First-principles data

| Compound | Space group | Case | Functional | Remark | Result |
|---|---|---|---|---|---|
| the gas-phase reaction W(CO)5(PF3) → W(CO)4(PF3) + CO | - | - | PBE0-D3(BJ) | - | R(W-C_LG) in the reactant, LG = leaving group 2.046 Å; Σ(Wiberg-Mayer bond orders) to the leaving ligand 0.83; relaxed force constant of the cleaved bond, before cleavage 245 N/m; Σq_Bader over the atoms of the leaving ligand, reactant state -0.26 e; vertical electronic dissociation energy (unrelaxed fragments) 226 kJ/mol |
| gas-phase reaction Al(NEt2)3 → Al(NEt2)2 + NEt2 | - | - | a collision-limit estimate on r2SCAN-D4//PBE0-D3(BJ) | not checked against measurements | log10 of the upper limit to the high-pressure-limit rate constant (s⁻¹) at 200 °C -17.7; log10 of the upper limit to the high-pressure-limit rate constant (s⁻¹) at 300 °C -11.0; log10 of the upper limit to the high-pressure-limit rate constant (s⁻¹) at 400 °C -6.2 |
| the gas-phase dissociative ionization e⁻ + Ti(SiCl3)Cl3 → Ti(SiCl3)Cl2 + Cl⁺ + 2 e⁻ | - | - | B2GP-PLYP-D3(BJ)//ωB97X-D3(BJ) | not checked against measurements | thermochemical threshold Eth(0 K) 16.80 eV |
| Ge(GeH₃)₃–H + HF reaction in water (Ge–H cleavage, germanium cluster model) | - | 3 extra explicit H2O, [etchant] = 1 M, direct route, no adduct | r2SCAN-D4/SMD//B3LYP-D4 | this method missed its lab check; the change with temperature is unreliable; ωB97M-V's barriers for Ge and SiGe are far above those from measured etch rates | common logarithm of the transition-state theory (TST) rate per bond per second in 1 molar etchant at 80 °C -8.3 |
| vacancy-compensated N-doped tetragonal Hf₀.₅Zr₀.₅O₂ (P42/nmc), with N on 3.12% of anion sites and vacancies on 1.56% of O sites | - | epitaxial constraint: polar phase (001), biaxial strain 0%, orientation of lowest energy for this phase, 1 SQS, Hf₁₆Zr₁₆O₆₁N₂ | r2SCAN+rVV10 | not checked against measurements; the tetragonal cell is distorted, and is tetragonal only on average | calculated bandgap energy (counting any defect levels) 4.17 eV |
| GaN | #186 | interstitial Mg at the threading screw (c-type) dislocation, b = [0001], line direction [0001], lowest-energy core found, one defect every 10.4 Å along the line | HSE06 on r2SCAN geometries | the same calculation in r2SCAN missed its lab check in Si; the core shifts or is rebuilt, so it depends on the defects' spacing | Eb to the dislocation (Eb > 0 attractive), EF at midgap, q_core = 0, q_bulk = +2 2.32 eV; binding energy to the dislocation in charge state +2 (positive = attractive) 2.15 eV |
| gas-phase reaction MoI4 + H2 → MoHI3 + HI | - | - | transition-state theory on PBE0-D3(BJ) | not checked against measurements; the saddle lies below the separated products; oxidative addition wasn't searched | decadic logarithm of the rate per molecule (s⁻¹) at T = 200 °C with 100 Pa of the co-reactant -8.0; decadic logarithm of the rate per molecule (s⁻¹) at T = 300 °C with 100 Pa of the co-reactant -5.7; decadic logarithm of the rate per molecule (s⁻¹) at T = 400 °C with 100 Pa of the co-reactant -4.1 |
| the reaction AlH3I* → AlH3* + I* on Al-terminated θ-CuAl2(001) | - | - | harmonic transition-state theory on RPBE//rev-vdW-DF2 | - | log10(kf/s⁻¹) at 200 °C 10.6; log10(kf/s⁻¹) at 300 °C 11.0; log10(kf/s⁻¹) at 400 °C 11.3; log10(k_rev/s⁻¹) at 300 °C, per site at unit coverages 11.7 |
| interstitial fluorine in a monoclinic HfO₂(010) stack between TiN(001) electrodes, enriched by 3.7 O per nm² | - | host: monoclinic HfO₂, distance from electrode surface plane: 10.7 Å at interface 1, defects per unit area: 9.4×10¹³ cm⁻² | HSE06 | one site in one model; only one void was searched; not checked against measurements | E_f at the electrode's EF (F₂ molecule reference) -2.06 eV |
| bixbyite In₂O₃ | #206 | defect pair of a carbon-on-oxygen substitution and a carbon-on-oxygen substitution, charge +4, C1 symmetry, local vibrational mode: the 2nd highest of 6 found about its light atoms | HSE06 at r2SCAN's lattice | its lab check passed, but had no case like this; further local modes may be missing | ν_harm 1261 cm^-1 |
| 4H-SiC | #186 | carbon self-interstitial, N↑ − N↓ equivalent to 0 μB at q = +2 and 1 μB at q = +1 | HSE06 | such energies were too low in their lab check | vertical emission energy for radiative electron capture at charge state +2 1.61 eV; vertical optical ionization energy, electron to the conduction band, initial charge state +1 2.68 eV; vertical optical emission energy, defect to valence band, charge +1 before capture 0.46 eV; vertical valence-band-to-defect transition energy, initial charge +2 1.53 eV |
| Ag₅Pb₂O₆ | #162 | crystal structure from r2SCAN | r2SCAN + SOC + Boltzmann transport with a constant mean free path | the same calculation in r2SCAN missed its lab check | ordinary RH (B ∥ a, B → 0, 295 K) -7.12 ×10⁻¹⁰ m³/C; initial slope dρ_H/dB of the ordinary Hall resistivity at 295 K for B ∥ c (negative if electron-like) -12.8 ×10⁻¹⁰ m³/C; ordinary RH at 295 K (low-field limit, directional average, negative if electron-like) -9.00 ×10⁻¹⁰ m³/C |
| a-In–Ga–Zn–O with cation ratio In:Ga:Zn = 2:1:2 | - | O atom (bonded to 3 In and 1 Zn; 2.88 Å from the defect) at an O vacancy holding two H (charge +2; as one H on metal and a hydroxyl; the missing O was bonded to 2 In, 1 Ga and 1 Zn; nearest metals Zn at 1.9 Å, In at 2.2 Å, Ga at 2.4 Å, In at 2.6 Å and Zn at 3.2 Å) | HSE06 on r2SCAN geometries | such values missed their lab check; a learned potential made the glass | nuclear quadrupole coupling constant C_Q of ¹⁷O 3.35 MHz |
| gaseous SbMe2(OSiMe3) | - | - | PBE0-D3(BJ) | - | μ 1.08 D; E(HOMO) -6.61 eV; calculated HOMO-LUMO separation 6.06 eV; zero-point vibrational correction 491.5 kJ/mol; standard molar entropy at 298 K 513 J/(mol K); harmonic wavenumber of the most intense infrared absorption 953 cm^-1 |
| β-Ga₂O₃ | - | bismuth-on-gallium substitution, charge state +2, at the Ga site coordinated by 6 O at 1.94–2.07 Å | r2SCAN | - | O Bader charge (mean of 6 atoms, 2.1 Å from defect centre) -1.22 e; Ga Bader charge (mean of 4 atoms, 3.2 Å from defect centre) 2.00 e; O Bader charge (one atom, 3.3 Å from the defect center) -1.29 e; Ga Bader charge (mean of 3 atoms, 3.4 Å from defect centre) 1.91 e; O Bader charge (one atom, 3.4 Å from the defect center) -1.29 e |
| regular O atom near the interface of amorphous SiO2 on β-Ga2O3(-201) | - | 5.8 Å into the amorphous SiO2 from interface 2, total charge +1, reaction: among the atoms of O-H, a step that breaks O-H and forms O-H | HSE06 | one path at one site in one model; not checked against measurements | energy difference between final and initial states, E_f − Ei 0.32 eV |